DFT results

With WC, we obtain for the (101) facet of tetragonal Ba2CaCu2ZnO6 [P4/mmm] (7.3 Å slab) a surface energy of 0.77 J/m2.
With r2SCAN+SOC, we obtain for the (001) facet of cubic K3WS4 (potassium tungsten sulfide) [I-43m] (15.2 Å slab) (remark: doubtful: it includes the strain energy of another functional's geometry) a surface energy of 0.26 J/m2.
With HISS, we obtain for the Cl_{Se} defect in tetragonal GaPSe4 [P-42c] (1 in every 32 substituted) a calculated widest gap near the Fermi level of 1.460 eV, a calculated gap between filled and empty levels of 1.460 eV, a net spin moment of the cell of 1 μB and a largest spin moment on one atom of 0.233 μB.
Calculations on the V_{Al}^{0} defect (14-fold site) in tetragonal LuFe4Al8 intermetallic [I4/mmm] (26 atoms per supercell, pure elements as reference) with DFT (PBEsol) yield a defect formation energy of 2.53 eV.
With DFT (PBEsol), we obtain for the V_{Si}^{0} defect (site 2 of 2) in trigonal HfTiSi2O8 [P3] (36-site supercell) a calculated widest gap near the Fermi level of 2.313 eV and a calculated gap between filled and empty levels of 2.313 eV.
With HSE12, we obtain for a (11-20) film of Rh2CoAl (about 8 Å thick, with Pt for the outermost Al) (remark: doubtful) a work function of 4.50 eV.
Calculations on a two-dimensional (2D) nanosheet of hexagonal AlSe (aluminum selenide) [P63mc] (2-layer) with HSE06@PBE yield a calculated band gap of 2.34 eV.
With r2SCAN meta-GGA, we obtain for the (11-20) facet of trigonal BaYZn2Ge2 (barium yttrium zinc germanide) [P-3m1] (8.5 Å slab) a mean distance to the nearest neighbour of 2.698 Å, a distance between the film's outermost nuclei of 6.761 Å and a shortest distance between two atoms of 2.412 Å.